DFT results

r2SCAN on HSE06 geometries gives Zn on Si's site next to interstitial O in diamond cubic Si in Fd-3m (charge -1, spin 1/2, about Cs symmetry, nucleus: Si with 4 Si at 2.36 to 2.37 Å, 3.87 Å from the atom with the most spin, mean of 2 alike) (remark: the isotropic part lacks core polarization) an isotropic HFCC of ²⁹Si of -23.6 MHz and an anisotropic HF interaction constant b for ²⁹Si (defined by A∥ = a + 2b) of -3.44 MHz.